Simulation summary

When a sheet of WReS₄ (tungsten rhenium sulfide) [#2] (2-layer) is calculated with r²SCAN+D3(BJ), the E_vac − E_VBM is 5.90 eV.
When the (11-20) surface of Mg2Zn3S4Te [R3m] (5.9 Å film) is calculated with DFT (r2SCAN), the E_vac − E_VBM is 5.98 eV.
We ran HISS on a (112̄0)-oriented surface of CsRhSe₂ (cesium rhodium selenide) [#164] (7.7 Å thick film) and found that its E_vac − E_VBM is 3.85 eV.
We ran HSE06@PBE on the (100) surface of MgZn2S3 [I-4m2] (3.8 Å film) and found that its E_vac − E_VBM is 7.11 eV.